Task: estimate the GGA-PBEsol result for a neutral vacant O site in CeLi8O6 in R-3 (30-atom supercell) (remark: doubtful).
Answer: total magnetization of the cell 0.278 μ_B and largest local magnetic moment (spin contribution) 0.207 μ_B

Task: estimate the PBEsol+D3 result for the (0 1 0) surface of LiC in Immm (7.2 Å thick film).
Answer: ionization energy 6.07 eV

Q: What does GGA-PBEsol give for the (0 1 0) surface of molybdenum diphosphide (MoP2) in Cmc21 (5.6 Å thick film)?
A: The work function Φ is 4.95 eV.

Q: What does RPBE give for a neutral vacant Ti site in CoMnTi2 in Fm-3m (32 atoms per supercell, pure elements as reference) (remark: doubtful: it includes the strain energy of another functional's geometry)?
A: The formation energy E_f is 3.20 eV.